At the r2SCAN meta-GGA level, Be-doped 4H-SiC (P6₃mc, 1.3×10²¹ cm⁻³, 2.78% of C sites substituted) (periodic array of neutral dopants, site beside 4 Si (quasi-cubic), at the undoped r2SCAN lattice, site symmetry 3m, no spin-orbit coupling) (remark: not checked against measurements; another form is close in energy, and other methods may prefer it) shows a shift on doping of the lowest level into which the conduction band edge splits (minority spin) of 0.089 eV, a spectral weight of the lowest level into which the conduction band edge splits (minority spin) of 60 %, a shift on doping of the second-lowest level into which the conduction band edge splits (minority spin) of 0.278 eV and a spectral weight of the second-lowest level into which the conduction band edge splits (minority spin) of 35 %.